First-principles data

With DFT (PBEsol), we obtain for the (100) surface of intermetallic Li₂Sn₅ (space group P4/mbm, no. 127) (5.1 Å thick) a work function of 3.80 eV.